Calculated properties

VSi2 (P6222) by RPBE on rescaled r2SCAN geometries (remark: not checked against measurements) -> area-normalised bulk conductance in the ballistic limit ([0001] direction, 300 K) 0.414 ×10¹⁵ S/m²
AlPt (#198) by RPBE on rescaled r2SCAN geometries (remark: not checked against measurements) -> area-normalised bulk conductance in the ballistic limit ([11̄0] direction, 300 K) 0.226 ×10¹⁵ S/m²
PtSi (#62) by PBEsol on rescaled r2SCAN geometries (remark: not checked against measurements) -> area-normalised bulk conductance in the ballistic limit ([001] direction, 300 K) 0.398 ×10¹⁵ S/m²
Nb (#229) by PBEsol + non-self-consistent spin-orbit coupling on rescaled r2SCAN geometries (remark: not checked against measurements) -> area-normalised bulk conductance in the ballistic limit ([12̄1] direction, 300 K) 1.92 ×10¹⁵ S/m²